Computed values

- amorphous WO3, reaction W-O + HCl → W-Cl + H-O of one molecule with one W-O bond, at one 1.93 Å bond picked as typical, with the attacked W bonded to 6 O, and the leaving O to 2 W at an angle of 109° to the bond, at the transition state: r2SCAN+rVV10 (remark: a learned potential made the glass; its cells are open ones, with large voids; the attacked bond doesn't fully break) q_Bader(attacked W) 3.05 e, net atomic charge of the leaving O from Bader analysis -1.18 e, net Bader charge on the reacting molecule's Cl -0.53 e, atoms-in-molecules (AIM) net charge of the transferred hydrogen 0.60 e